| crystal | space group | theory | result |
|---|---|---|---|
| Bi<sub>4</sub>SiTe<sub>7</sub> | P-3m1 | rev-vdW-DF2 | heat of formation -0.15 eV per atom |
| SrAl<sub>2</sub>Sb<sub>2</sub>O<sub>7</sub> | R-3 | diffusion Monte Carlo on cohesion (with LDA's fixed nodes, against r²SCAN) | diffusion Monte Carlo correction to the cohesive energy -0.03 eV per atom |